First-principles data

According to LDA, Hf2PdN (Cmcm) (remark: doubtful: it includes the strain energy of another functional's geometry) has a formation energy of -1.43 eV per atom.

At the PBEsol level, LuScSb (I4/mmm) shows a bulk modulus K of 77 GPa.

At the PBEsol level, Ti4TaCrGe4 (P3m1) shows a near-Fermi-level density of states (DOS, window half-width ≈ 0.2 eV) of 0.731 states/eV per atom, a spin polarization near the Fermi level of -4.67 % and a maximum spin magnetic moment on a single atom of 1.817 μB.

At the HSE06 level, Mg3HfTi2Ag6 (Cmmm) (+1% uniaxial strain along [100]) shows a near-Fermi-level density of states (DOS, window half-width ≈ 0.4 eV) of 0.436 states/eV per atom, a spin polarization near the Fermi level of 9.07 % and a maximum spin magnetic moment on a single atom of 1.194 μB.

According to EV93, Cd2OTe (I-42d) (+1.5% biaxial strain in the (100) plane, other dimensions held) (remark: doubtful: the gap is so narrow that the bands may be crossed or inverted) has a computed E_gap of 0.12 eV.

According to LDA, Co2NiAgAl4 (Pmm2) (on the lattice of Co2NiCuAl4) has a near-Fermi-level density of states (DOS, window half-width ≈ 0.2 eV) of 0.434 states/eV per atom.

According to LDA, Ti2Co3Rh3 (R-3m) has a near-Fermi-level density of states (DOS, window half-width ≈ 0.2 eV) of 1.269 states/eV per atom.

At the HSE06 level, Ba2MnP2O8 (C2/m) (-0.8% biaxial strain in the (001) plane) (remark: doubtful) shows a harmonic mean of the directional hole effective masses of 1.773 mₑ.

According to PET-OMat-S+D3(BJ) (machine-learned potential), Na2La2NCl5 (I4/mmm) has a formation energy of -1.90 eV per atom.

At the rev-vdW-DF2 level, Hf2Zr2S7Se (P3m1) (-1% uniaxial strain along [0001]) shows a volume of 22.3 Å^3/atom.

At the rev-vdW-DF2 level, SnZnSeTe (P21/m) shows a crystal density of 5.856 g/cc, a mean nearest-neighbor separation of 2.642 Å, an a of 4.980 Å, a lattice parameter b of 4.235 Å, a c lattice constant of 10.72 Å and an angle between the a and c axes of the conventional cell of 101.5 deg.

According to LAK, Cs2NaCrI6 (P-3m1) (remark: doubtful: it includes the strain energy of another functional's geometry) has a formation energy of -1.43 eV per atom.

At the optB88-vdW level, Ti2CoPd3Ge3 (Amm2) (remark: doubtful: it includes the strain energy of another functional's geometry) shows a formation energy of -0.41 eV per atom.

At the PBEsol level, Lu2AsBi (P4/nmm) shows a volume of 28.6 Å^3/atom.

At the r²SCAN level, Mg4Hg2STe5 (P3m1) (at 1 GPa) shows a volume of 25.4 Å^3/atom.

At the HSE06 level, Zr3AlN (Cmcm) (+2% uniaxial strain along [010]) shows a volume of 17.5 Å^3/atom.